Task: estimate the SevenNet-l3i5+D3(BJ) (machine-learned potential) result for Ag(Cu) in tetragonal ordered CuCl0.5Br0.5 in No. 101 (1 in every 16 substituted).
Answer: energy of substitution 0.05 eV